Computed values

DFT-PBE predicts that V5Pd (P6322) has a density of 7.14 g/cm³, an energy above competing phases of 207 meV/atom, a cohesive energy of 4.99 eV/atom and a states at Fermi level of 1.45 per eV per atom.